crystal	space group	system	method	LDA equilibrium volume [Å^3/atom]	energy of formation ΔE<sub>f</sub> (DFT-LDA) [eV/atom]
MgGeV<sub>2</sub>O<sub>8</sub>	C2/m	compare: mixture	LDA	11.24	-2.535